| compound | space group | system | functional | result |
|---|---|---|---|---|
| Li2TaNbO6 | C2 | -1.5% biaxial strain parallel to (001) | SevenNet-0 (machine-learned potential) | strain energy per atom 3.732 meV atom⁻¹; average in-plane stress (σxx + σyy)/2 (tensile > 0) -3.253 GPa |
| TiGeN2O | Cc | - | GLLB-SC | hole effective mass (harmonic mean over directions) 2.350 m₀ |